Computed values

r2SCAN predicts that heavily Te-doped In2O3 (Ia-3) with 3.12% substitution on the In sublattice (9.5×10²⁰ cm⁻³) (ordered array of neutral impurities, 6 nearest-neighbor O, pure host's r2SCAN lattice, local symmetry 3, spin-orbit coupling neglected) (remark: not checked against measurements; another form is close in energy, and other methods may prefer it) has a ΔEC on doping, lowest sublevel of the split edge of -0.965 eV, an unfolded spectral weight of the lowest component of the split conduction band minimum of 37 %, an energy of the second-lowest split conduction-band-edge level in the doped crystal relative to the undoped edge of 0.417 eV and a spectral weight carried by the second-lowest level arising from the conduction-band-edge splitting of 61 %. LAK on r2SCAN geometries gives R3m InGaZnO4 with 11.1% of the Zn atoms replaced by Re (1.4×10²¹ cm⁻³) (crystal with Ga and Zn in separate layers, ordered array of neutral dopants, lattice fixed at undoped r2SCAN, site symmetry 1, no SOC) (remark: not checked against measurements; another form is close in energy, and other methods may prefer it) an energy shift upon doping of the lowest majority-spin level of the split conduction band minimum of -0.457 eV, a spectral weight of the lowest sublevel of the split conduction band edge (majority spin) of 46 %, a shift ΔE of the second-lowest CBM-derived majority-spin level upon doping of 0.283 eV and a spectral weight of the second-lowest level into which the conduction band edge splits, majority spin of 52 %. TASK on r2SCAN+rVV10 geometries gives WS2 (2H polytype, P63/mmc) containing 7.7×10²⁰ Mn atoms per cm³ on 4.17% of its W lattice sites (bulk, supercell with neutral dopants, fixed undoped r2SCAN+rVV10 lattice, Wyckoff site symmetry mm2, spin-orbit coupling omitted) (remark: not checked against measurements; another form is close in energy, and other methods may prefer it) an energy shift upon doping of the lowest majority-spin level of the split conduction band minimum of 0.032 eV, a spectral weight of the lowest sublevel of the split conduction band edge (majority spin) of 64 %, a shift ΔE of the second-lowest CBM-derived majority-spin level upon doping of 0.197 eV and a spectral weight of the second-lowest level into which the conduction band edge splits, majority spin of 24 %. r2SCAN predicts that Tl-doped ZnO (P63mc, 2.78% of Zn sites substituted, 1.2×10²¹ cm⁻³) (neutral dopants arranged periodically, fixed undoped r2SCAN cell, without spin-orbit interaction) (remark: not checked against measurements; its carriers are neither clearly free nor bound; the conduction band edge is ill-defined) has an energy shift upon doping of the lowest majority-spin level of the split conduction band minimum of -0.453 eV, a spectral weight of the lowest sublevel of the split conduction band edge (majority spin) of 79 %, a shift ΔE of the second-lowest CBM-derived majority-spin level upon doping of 1.122 eV and a spectral weight of the second-lowest level into which the conduction band edge splits, majority spin of 20 %. TASK on r2SCAN geometries predicts that heavily Se-doped In2O3 (Ia-3) with 3.12% substitution on the In sublattice (9.5×10²⁰ cm⁻³) (ordered array of neutral impurities, 6 nearest-neighbor O, pure host's r2SCAN lattice, local symmetry 1, spin-orbit coupling neglected) (remark: not checked against measurements; another form is close in energy, and other methods may prefer it) has a ΔEC on doping, lowest sublevel of the split edge of -2.271 eV, an unfolded spectral weight of the lowest component of the split conduction band minimum of 8 %, an energy of the second-lowest split conduction-band-edge level in the doped crystal relative to the undoped edge of 0.076 eV and a spectral weight carried by the second-lowest level arising from the conduction-band-edge splitting of 86 %. r2SCAN gives 3C-SiC (space group F-43m) doped with 1.5×10²¹ cm⁻³ S occupying 3.12% of the C sites (neutral dopants arranged periodically, fixed undoped r2SCAN cell, without spin-orbit interaction) (remark: not checked against measurements) a ΔEC on doping, lowest sublevel of the split edge of -0.530 eV, an unfolded spectral weight of the lowest component of the split conduction band minimum of 33 %, an energy of the second-lowest split conduction-band-edge level in the doped crystal relative to the undoped edge of -0.010 eV and a spectral weight carried by the second-lowest level arising from the conduction-band-edge splitting of 66 %. TASK on r2SCAN geometries predicts that anatase TiO2 (I41/amd) doped with W on 6.25% of the Ti sites (1.8×10²¹ cm⁻³) (neutral dopants arranged periodically, fixed undoped r2SCAN cell, without spin-orbit interaction) (remark: not checked against measurements) has an energy shift upon doping of the lowest majority-spin level of the split conduction band minimum of -0.367 eV, a spectral weight of the lowest sublevel of the split conduction band edge (majority spin) of 51 %, a shift ΔE of the second-lowest CBM-derived majority-spin level upon doping of 0.174 eV and a spectral weight of the second-lowest level into which the conduction band edge splits, majority spin of 45 %. LAK on r2SCAN+rVV10 geometries predicts that HfS2 (P-3m1) with V on 2.08% of the Hf sites (3.1×10²⁰ cm⁻³) (bulk layered crystal, periodic array of neutral dopants, at the undoped r2SCAN+rVV10 lattice, no spin-orbit coupling) (remark: not checked against measurements) has a doping-induced shift of the lowest level of the split conduction band edge (minority spin) of -0.264 eV, a spectral wt. (lowest CB-edge sublevel, minority spin) of 12 %, a doping-induced energy shift of the second-lowest CBM sublevel, minority spin of 0.020 eV and a spectral weight of the 2nd-lowest sublevel of the split CB edge for minority spin of 83 %. r2SCAN predicts that AlP (F-43m) with O replacing 1.56% of the P atoms (3.8×10²⁰ cm⁻³) (neutral dopants in a periodic supercell, lattice constants fixed at the undoped r2SCAN values, 3m site symmetry, without SOC) (remark: not checked against measurements) has a doping-induced shift of the lowest level of the split conduction band edge (minority spin) of -0.180 eV, a spectral wt. (lowest CB-edge sublevel, minority spin) of 20 %, a doping-induced energy shift of the second-lowest CBM sublevel, minority spin of 0.023 eV, a spectral weight of the 2nd-lowest sublevel of the split CB edge for minority spin of 66 %, a doping shift of the third-lowest level of the split conduction-band edge in the minority-spin channel of 0.309 eV and a third-lowest split CB-edge level spectral weight, minority spin of 13 %. TASK on r2SCAN+rVV10 geometries gives 2H-WSe2 (P63/mmc) with Cl on 1% of the Se sites (3.2×10²⁰ cm⁻³) (bulk layered crystal, periodic array of neutral dopants, at the undoped r2SCAN+rVV10 lattice, no spin-orbit coupling) (remark: not checked against measurements) an energy shift upon doping of the lowest majority-spin level of the split conduction band minimum of -0.071 eV, a spectral weight of the lowest sublevel of the split conduction band edge (majority spin) of 69 %, a shift ΔE of the second-lowest CBM-derived majority-spin level upon doping of 0.009 eV, a spectral weight of the second-lowest level into which the conduction band edge splits, majority spin of 15 %, a doping-induced shift of the third-lowest level into which the conduction band edge splits, majority spin of 0.052 eV and a percentage spectral weight of the third-lowest split CBM level, majority-spin channel of 7 %. LAK on r2SCAN geometries gives heavily germanium-doped GaP (F-43m, 1.5×10²¹ dopant atoms/cm³ on 6.25% of the gallium sites) (neutral dopants arranged periodically, fixed undoped r2SCAN cell, without spin-orbit interaction) (remark: not checked against measurements; its carriers are neither clearly free nor bound; the conduction band edge is ill-defined) an energy shift upon doping of the lowest majority-spin level of the split conduction band minimum of -0.257 eV, a spectral weight of the lowest sublevel of the split conduction band edge (majority spin) of 60 %, a shift ΔE of the second-lowest CBM-derived majority-spin level upon doping of 0.081 eV and a spectral weight of the second-lowest level into which the conduction band edge splits, majority spin of 38 %. LAK on r2SCAN geometries gives InAlP2 (P-4m2) with S on 1.56% of the P sites (3.4×10²⁰ cm⁻³) (ordered alloy, periodic array of neutral dopants, at the undoped r2SCAN lattice, no spin-orbit coupling) (remark: not checked against measurements) a ΔEC on doping, lowest sublevel of the split edge of -0.101 eV, an unfolded spectral weight of the lowest component of the split conduction band minimum of 37 %, an energy of the second-lowest split conduction-band-edge level in the doped crystal relative to the undoped edge of 0.005 eV, a spectral weight carried by the second-lowest level arising from the conduction-band-edge splitting of 50 %, a change in energy on doping of the third-lowest component of the split conduction band edge of 0.126 eV and a spectral weight of the third-lowest CBM-derived level of 12 %. LAK on r2SCAN+rVV10 geometries predicts that F-substituted 2H-WS2 (P63/mmc, 6.25% of the S sublattice, 2.3×10²¹ dopants/cm³) (bulk layered crystal, periodic neutral dopants, undoped r2SCAN+rVV10 lattice, site symmetry m, no SOC) (remark: not checked against measurements; another form is close in energy, and other methods may prefer it) has an energy shift upon doping of the lowest majority-spin level of the split conduction band minimum of -0.177 eV, a spectral weight of the lowest sublevel of the split conduction band edge (majority spin) of 32 %, a shift ΔE of the second-lowest CBM-derived majority-spin level upon doping of -0.024 eV, a spectral weight of the second-lowest level into which the conduction band edge splits, majority spin of 13 %, a doping-induced shift of the third-lowest level into which the conduction band edge splits, majority spin of 0.122 eV and a percentage spectral weight of the third-lowest split CBM level, majority-spin channel of 18 %. r2SCAN predicts that InSb (F-43m) with O replacing 1.56% of the Sb atoms (2.3×10²⁰ cm⁻³) (neutral dopant repeated periodically, cell clamped at the dopant-free r2SCAN+rVV10 lattice, SO coupling ignored) (remark: not checked against measurements; the conduction band edge is ill-defined) has a ΔEC on doping, lowest sublevel of the split edge of -0.635 eV, an unfolded spectral weight of the lowest component of the split conduction band minimum of 38 %, an energy of the second-lowest split conduction-band-edge level in the doped crystal relative to the undoped edge of 0.284 eV and a spectral weight carried by the second-lowest level arising from the conduction-band-edge splitting of 57 %. HSE06 on r2SCAN geometries predicts that AlAs (F-43m) with Se replacing 3.12% of the As atoms (6.8×10²⁰ cm⁻³) (neutral dopants arranged periodically, fixed undoped r2SCAN cell, without spin-orbit interaction) (remark: not checked against measurements) has a ΔEC on doping, lowest sublevel of the split edge of -0.166 eV, an unfolded spectral weight of the lowest component of the split conduction band minimum of 32 %, an energy of the second-lowest split conduction-band-edge level in the doped crystal relative to the undoped edge of -0.014 eV and a spectral weight carried by the second-lowest level arising from the conduction-band-edge splitting of 67 %. TASK on r2SCAN geometries predicts that InAlP2(P-4m2):Te_P 3.12%, 6.8×10²⁰ cm⁻³ (ordered alloy, periodically repeated neutral dopants, lattice constants fixed at the undoped r2SCAN values, no SOC) (remark: not checked against measurements) has a ΔEC on doping, lowest sublevel of the split edge of -0.235 eV, an unfolded spectral weight of the lowest component of the split conduction band minimum of 44 %, an energy of the second-lowest split conduction-band-edge level in the doped crystal relative to the undoped edge of 0.026 eV and a spectral weight carried by the second-lowest level arising from the conduction-band-edge splitting of 50 %. TASK on r2SCAN geometries predicts that 4H-SiC (P63mc) with Tl on 6.25% of the C sites (3.0×10²¹ cm⁻³) (periodic array of neutral dopants, site beside 4 Si (hexagonal), at the undoped r2SCAN lattice, site symmetry 3m, no spin-orbit coupling) (remark: not checked against measurements; the structure may be peculiar to so small a cell; another form is close in energy, and other methods may prefer it; the conduction band edge is ill-defined) has a ΔEC on doping, lowest sublevel of the split edge of -3.104 eV, an unfolded spectral weight of the lowest component of the split conduction band minimum of 9 %, an energy of the second-lowest split conduction-band-edge level in the doped crystal relative to the undoped edge of -0.059 eV, a spectral weight carried by the second-lowest level arising from the conduction-band-edge splitting of 13 %, a change in energy on doping of the third-lowest component of the split conduction band edge of 0.320 eV and a spectral weight of the third-lowest CBM-derived level of 44 %. r2SCAN on r2SCAN+rVV10 geometries predicts that MoTe2 (2H polytype, P63/mmc) containing 5.4×10²⁰ V atoms per cm³ on 4.17% of its Mo lattice sites (layered bulk crystal, periodic neutral dopants, pristine r2SCAN+rVV10 cell, no SOC) (remark: not checked against measurements) has a ΔEC on doping, lowest sublevel of the split edge of 0.019 eV, an unfolded spectral weight of the lowest component of the split conduction band minimum of 90 %, an energy of the second-lowest split conduction-band-edge level in the doped crystal relative to the undoped edge of 0.091 eV and a spectral weight carried by the second-lowest level arising from the conduction-band-edge splitting of 9 %. HSE06 on r2SCAN+rVV10 geometries gives MoS2 (2H polytype, P63/mmc) containing 7.7×10²⁰ Sb atoms per cm³ on 2.08% of its S lattice sites (layered bulk crystal, periodic neutral dopants, pristine r2SCAN+rVV10 cell, no SOC) (remark: not checked against measurements; its carriers are neither clearly free nor bound) a ΔEC on doping, lowest sublevel of the split edge of -0.008 eV, an unfolded spectral weight of the lowest component of the split conduction band minimum of 88 %, an energy of the second-lowest split conduction-band-edge level in the doped crystal relative to the undoped edge of 0.122 eV and a spectral weight carried by the second-lowest level arising from the conduction-band-edge splitting of 8 %. TASK on r2SCAN geometries predicts that C-doped AlN (P63mc, 2.78% of Al sites substituted, 1.3×10²¹ cm⁻³) (neutral dopants in periodic images, cell of undoped host at r2SCAN, Cs, no SOC) (remark: not checked against measurements) has an energy shift upon doping of the lowest majority-spin level of the split conduction band minimum of -0.384 eV, a spectral weight of the lowest sublevel of the split conduction band edge (majority spin) of 62 %, a shift ΔE of the second-lowest CBM-derived majority-spin level upon doping of 0.538 eV and a spectral weight of the second-lowest level into which the conduction band edge splits, majority spin of 33 %. TASK on r2SCAN geometries predicts that heavily As-doped In2O3 (Ia-3) with 3.12% substitution on the In sublattice (9.5×10²⁰ cm⁻³) (ordered array of neutral impurities, 6 nearest-neighbor O, pure host's r2SCAN lattice, local symmetry 1, spin-orbit coupling neglected) (remark: not checked against measurements; another form is close in energy, and other methods may prefer it; the conduction band edge is ill-defined) has a ΔEC on doping, lowest sublevel of the split edge of -1.345 eV, an unfolded spectral weight of the lowest component of the split conduction band minimum of 21 %, an energy of the second-lowest split conduction-band-edge level in the doped crystal relative to the undoped edge of 0.278 eV and a spectral weight carried by the second-lowest level arising from the conduction-band-edge splitting of 76 %. r2SCAN predicts that AlSb (F-43m) with Se on 3.12% of the Sb sites (5.4×10²⁰ cm⁻³) (periodic array of neutral dopants, at the undoped r2SCAN+rVV10 lattice, no spin-orbit coupling) (remark: not checked against measurements; its carriers are neither clearly free nor bound; the conduction band edge is ill-defined) has a ΔEC on doping, lowest sublevel of the split edge of -0.119 eV, an unfolded spectral weight of the lowest component of the split conduction band minimum of 51 %, an energy of the second-lowest split conduction-band-edge level in the doped crystal relative to the undoped edge of 0.070 eV and a spectral weight carried by the second-lowest level arising from the conduction-band-edge splitting of 47 %. r2SCAN gives AlN (space group P6_3mc) doped with 6.7×10²⁰ cm⁻³ of O replacing 1.39% of the N atoms (neutral dopants arranged periodically, fixed undoped r2SCAN cell, without spin-orbit interaction) (remark: not checked against measurements) a ΔEC on doping, lowest sublevel of the split edge of -0.171 eV, an unfolded spectral weight of the lowest component of the split conduction band minimum of 90 %, an energy of the second-lowest split conduction-band-edge level in the doped crystal relative to the undoped edge of 0.511 eV and a spectral weight carried by the second-lowest level arising from the conduction-band-edge splitting of 7 %. r2SCAN gives AlSb (F-43m) with S replacing 3.12% of the Sb atoms (5.4×10²⁰ cm⁻³) (neutral dopant repeated periodically, cell clamped at the dopant-free r2SCAN+rVV10 lattice, SO coupling ignored) (remark: not checked against measurements; its carriers are neither clearly free nor bound; the conduction band edge is ill-defined) a ΔEC on doping, lowest sublevel of the split edge of -0.162 eV, an unfolded spectral weight of the lowest component of the split conduction band minimum of 35 %, an energy of the second-lowest split conduction-band-edge level in the doped crystal relative to the undoped edge of 0.043 eV and a spectral weight carried by the second-lowest level arising from the conduction-band-edge splitting of 61 %.